Calculated properties

At the optPBE-vdW level, a U2Co3Si(10-10) slab (No. 194) (d_slab = 4.4 Å) shows an average DOS within approximately ±0.2 eV of the Fermi level of 1.776 states/eV per atom, a near-EF spin polarization of 45.11 % and a largest single-site spin moment (m_max) of 2.011 Bohr magnetons.
According to vdW-DF-cx, an Al6PAs5(100) slab (No. 5) (d_slab = 12.0 Å) has an electron affinity (EA) of 4.3 eV.
At the PET-OMat-S (machine-learned potential) level, Fe3Co3Ni (No. 107) shows a volume per atom of 11 Å³/atom.
According to r2SCAN, the (100) surface of Rh5Cu (C2/m) (11.9 Å film) has a mean distance to the closest neighbouring atom of 2.584 Å, a vertical distance between the film's topmost and bottommost nuclei of 10.41 Å and a minimum atomic pair distance r_min of 2.527 Å.
At the HSE06 level, a TiCoAl(100) slab (No. 107) (d_slab = 5.6 Å) shows a computed band gap Eg of 0.0 eV.
According to TM, Ta substituting for Zr (next to 3 S and 3 Se) in a sheet of Zr2TiS3Se3 (1 in 6) (remark: doubtful: it includes the strain energy of another functional's geometry) has a substitution energy E_sub of 1.7 eV.
At the rev-vdW-DF2 level, Sr2PtCu3As4 (No. 115) (remark: doubtful: it includes the strain energy of another functional's geometry) shows a formation energy of -0.5 eV/atom.
At the TPSS level, CsS (P-62m) shows an electron band mass of 0.62 m0.